Within r2SCAN+rVV10, KLiWS4 (space group P21/m) is found to have a valence-band separation Ev1 − Ev2 of 0.17 eV. Within DFT (r2SCAN), CsNaLaF5 (space group C2/c) is found to have a valence-band separation Ev1 − Ev2 of 0.00 eV. Within DFT (r2SCAN), PbHfF6 (space group Cmme) is found to have a valence-band separation Ev1 − Ev2 of 0.46 eV. Cs2NaYI6 (space group Fm-3m) was studied in r2SCAN+rVV10, where its valence-band separation Ev1 − Ev2 equals 0.00 eV. indium(III) borate (InBO3) (space group Pnma) was studied in DFT (r2SCAN), where its valence-band separation Ev1 − Ev2 equals 0.00 eV. (NH4)2PO3F·H2O (space group P21/c) was studied in r2SCAN+rVV10, where its valence-band separation Ev1 − Ev2 equals 0.00 eV. LiGaW2O8 (space group P2/c) was studied in DFT (r2SCAN), where its valence-band separation Ev1 − Ev2 equals 0.00 eV. delafossite NdCuO2 was studied in DFT (r2SCAN), where its valence-band separation Ev1 − Ev2 equals 0.00 eV.